harmonic transition-state theory on r2SCAN+rVV10//rev-vdW-DF2 predicts that BH2OC(CH3)(CHC(CH3)(O))(ads) → BHOC(CH3)(CHC(CH3)(O))(ads) + H(ads) on Rh(211) (remark: the same calculation in rev-vdW-DF2 missed its lab check on barriers; the slab's lower magnetic state isn't used) has a log10 k_fwd (s⁻¹) at 200 °C of 10.4, a log10 k_fwd (s⁻¹) at 300 °C of 10.9, a log10 k_fwd (s⁻¹) at 400 °C of 11.2 and a reactive sticking coefficient at 300 °C (log10) of 0.0.
r2SCAN + Landauer transport gives the bcc V(110) / bcc Mo(110) junction (ordered bottom → top, strained ≤2.8%, close-packed directions in parallel) (remark: this method missed its lab check; an idealized interface) an ASR (area-specific resistance) of 0.573 fΩ m², a mean reflection coefficient for electrons arriving from the bottom V layer of 59.0 %, an electron reflection coefficient R (mean), top Mo side incidence of 34.3 % and a Landauer–Büttiker conductance per unit area of 0.8150 ×10¹⁵ S/m².
PBE0-D3(BJ)//ωB97X-D3(BJ) predicts that the gas-phase dissociative ionization e⁻ + SnF(NH2)3 → SnF(NH2)2⁺ + NH2 + 2 e⁻ (remark: not checked against measurements) has a thermodynamic threshold energy at 0 K of 10.55 eV.
PBEsol ΔSCF on r2SCAN+rVV10 geometries predicts that an O atom (bonded to Mo, and to Ti of the surface; one of 2 alike) of intact adsorbed MoO2Cl2 on bare TiN(100) (coverage 0.86 per nm²) (remark: not checked against measurements) has an O 1s CLS vs. Mo-bonded O in gas-phase MoO2Cl2 (WF of the adsorbate-free surface added) of -5.54 eV.
ωB97M-V//ωB97X-D3(BJ) predicts that the gas-phase ion-pair formation e⁻ + Sb(OMe)2 → Sb(OMe)⁻ + OCH3⁺ (rearranged) + e⁻ (remark: not checked against measurements) has a thermodynamic threshold energy at 0 K of 8.82 eV.
rev-vdW-DF2 predicts that Pd substituting for one Ni atom at a depth of 0.3 Å in Ni/Si-terminated NiSi(111) (axis convention b < a < c) (remark: this method missed its lab check on pure metals) has a substitution energy of Pd for Ni relative to solid Pd and ferromagnetic bulk Ni of -0.22 eV and a ΔE_seg (this site minus the equivalent site at 4.0 Å depth) of -0.45 eV.
HSE06 hybrid DFT gives substitutional Be on the Sn site in freestanding 1T-SnS2 monolayer (remark: one charge is never the lowest in HSE06 (negative U); such values missed their lab check) an acceptor ionization energy (−/0) of 2.54 eV, an acceptor level (−/0) below E_c of -0.02 eV, an ε(0/-1) vs. vacuum of -4.90 eV, a double acceptor level (2−/−) above E_v of 2.00 eV, a double acceptor level (2−/−) below E_c of 0.52 eV and an ε(-1/-2) vs. vacuum of -5.44 eV.
r2SCAN meta-GGA predicts that fcc Al(111) under a monolayer of hexagonal BN (in-plane cell area 111 Å²) (remark: not checked against measurements) has a fraction of reflected electrons with conserved in-plane wavevector of 1 and a fraction of electron reflection that is interband of 0.03.
LAK on r2SCAN geometries predicts that an O atom (neighbours Ga at 1.82 Å (which has 4 O), Zn at 1.95 Å (4 O), In at 2.08 Å (5 O); 3.28 Å from the defect) at an O vacancy (charge +1; the missing O was bonded to 2 In, 1 Ga and 1 Zn; nearest metals Ga at 2.1 Å, In at 2.1 Å, Zn at 2.6 Å, In at 2.6 Å and Zn at 3.5 Å) in reduced-density amorphous InGaZnO4 (ρ = 4.75 g cm⁻³) (remark: a learned potential made the glass; this form is never the stable one in HSE06) has a local s spin magnetization inside the PAW sphere of 0.006 electrons and an atomic p spin population (PAW sphere) of 0.039 electrons.
PBE0-D3(BJ) gives the gas-phase reaction Ru(EtCp)(dmpd) + H2O → Ru(EtCp)(OH) + Hdmpd (dmpd: 2,4-dimethylpentadienyl) a magnitude of the imaginary frequency at the transition state of 1185 cm⁻¹, a R_TS(O-H) for bond breaking of 1.251 Å, a R_TS(Ru-C) for bond breaking of 3.392 Å, a transition-state C-H bond length (bond being formed) of 1.346 Å and a transition-state Ru-O bond length (bond being formed) of 2.097 Å.
RPBE//r2SCAN+rVV10 predicts that the reaction 2 As (top layer) → As2(g) + a dimer vacancy (desorption of a group V dimer) at the two atoms of one dimer (bare As and bare As) on clean silicon (001) surface with a 2×1 reconstruction (2.36 nm² slab cell) (remark: not checked against measurements; its electronic state is in doubt; no saddle was found) has an activation energy of 4.25 eV.
RPBE//rev-vdW-DF2 gives the reaction CH3C(O)CHC(CH2)O* → CH2C(O)CHC(CH2)O* + H* on Ni(111) an E_a from the adsorbed reactant of 0.73 eV.
ωB97M-V//ωB97X-D3(BJ) gives gaseous CF2CFCHCH (remark: not checked against measurements) an ionization energy (adiabatic, cation rearranged) of 7.04 eV.
RPBE//rev-vdW-DF2 predicts that CH3CHCH adsorbed on Mo(110) (remark: the same calculation in rev-vdW-DF2 missed its lab check; some starts fell apart, so it may be short-lived) has a formation energy relative to CH4(g) and H2(g) of 2.43 eV.
transition-state theory on ωB97M-V//r2SCAN+rVV10 gives the reaction O-H* + HfCp2Me2 → O-Hf(C5H5)2Me* + CH4 (HfCp2Me2 = bis(cyclopentadienyl)dimethylhafnium) at a full inhibitor layer of butanethiol (bound by BuSH + OH* → C4H9S* + H2O; 3.3 per nm²) on amorphous HfO2 film surface with an areal OH density of 6.7/nm² (A = 1.19 nm², P = 10 Pa) (remark: not checked against measurements; a spectator ligand has slipped on or left its metal; a surface atom is drawn up, over an unknown barrier; an unconfirmed saddle; one patch of a glass that a learned potential made; with estimated vibrations) a log k (base 10, k in s⁻¹) for the surface reaction from the adsorbed state at 250 °C of -14.2.
RPBE//rev-vdW-DF2 gives the elementary step CCN* → CN* + C* on RhAl(110) with mixed Al/Rh termination (remark: the surface itself rearranges; a lower path, on which other bonds change too, may exist) an E_a from the adsorbed reactant of 1.86 eV.
B3LYP-D4/C-PCM gives the second transition state in the aqueous cleavage of the Si-O bond of SiH-O at a corner of the cage Si4O6, whose other corners bear H (a cluster model of hydrogen silsesquioxane) by H3PO4 (3 further explicit waters, etchant at 1 mol/L, associative path; at this point: Si-O breaks and 2 H transfers) a r(Si–O_leaving) of 1.898 Å and an absolute value of the imaginary frequency of 319 cm⁻¹.
r2SCAN-D4//ωB97X-D3(BJ) predicts that gaseous NiO2⁺ (doublet, cation of: nickel dioxide) has an electronic energy of the sextet relative to the doublet of -0.01 eV.
r2SCAN+rVV10 gives a neutral Ga atom on Al's site in H-covered AlN(0001)-2×2 with N adatoms (1.00 nm² cell) a change in the cell's outward dipole (with Ga in the top atomic layer (a covered site), from the slab with Ga in the fifth atomic layer) of 0.04 e Å, a change in the cell's outward dipole (with Ga in the top atomic layer (a site that bears an adatom), from the slab with Ga in the fifth atomic layer) of -0.01 e Å and a change in the cell's outward dipole (with Ga in the third atomic layer, from the slab with Ga in the fifth atomic layer) of -0.01 e Å.
transition-state theory on rev-vdW-DF2//r2SCAN+rVV10 gives the reaction [C7H5O]* + HfCp(NMe2)3 → NMe2* + [C7H5O]Hf(C5H5)(NMe2)2* (HfCp(NMe2)3 = (cyclopentadienyl)tris(dimethylamido)hafnium) at a full inhibitor layer of benzaldehyde (bound by benzaldehyde → C7H5O* + ½ H2; 2.5 per nm²) on bare Ru(0001) (1.57 nm² cell, gas at 10 Pa) (remark: not checked against measurements; a higher saddle may lie on the way; a surface atom is drawn up, over an unknown barrier; from a constrained structure, not a true saddle; with estimated vibrations) a log k (base 10, k in s⁻¹) for the surface reaction from the adsorbed state at 250 °C of -12.6.
r2SCAN+rVV10 predicts that Co adatom on free-standing DV-graphene (remark: not checked against measurements; leaving the opening costs more; this method shows no barrier at that structure) has a through-sheet diffusion barrier from where the atom lands of -0.03 eV.
LAK on r2SCAN geometries predicts that the nearest metal to an H on metal at interstitial H (charge -1) in Ga2O3 with an amorphous structure (remark: such values missed their lab check; a learned potential made the glass; some sites aren't minima in HSE06; some sites include a lasting rearrangement of the glass; most sites probably have a lower form) has a magnitude of the ⁷¹Ga quadrupole coupling constant C_Q, averaged over 16 sites where the metal is Ga of 25.2 MHz, a magnitude of the weakest ⁷¹Ga NMR quadrupolar coupling C_Q among 16 such Ga sites of 6.8 MHz, an absolute ⁷¹Ga C_Q (highest of 16 sites where that metal is Ga) of 46.0 MHz, a 1σ width of the distribution of ⁷¹Ga quadrupolar coupling magnitudes C_Q over 16 sites where that atom is gallium of 8.9 MHz, a size of the quadrupole coupling C_Q of ⁷¹Ga (mean over the 9 sites where it's bonded to 3 O and 1 H) of 25.0 MHz and a size of the quadrupole coupling C_Q of ⁷¹Ga (mean over the 6 sites where it's bonded to 4 O and 1 H) of 28.7 MHz.
RPBE//r2SCAN+rVV10 gives the reaction AcOH → OAc* + H* (by O-H scission; AcOH = acetic acid) on W (110), bare (lateral cell area: 1.13 nm²) (remark: not checked against measurements) a reaction energy from the separated reactants to the adsorbed products of -1.81 eV.
PBE0-D3(BJ)//ωB97X-D3(BJ) gives AsH(g) + e⁻ → As⁻(g) + H(g) (remark: not checked against measurements) a thermodynamic threshold energy at 0 K of 1.95 eV.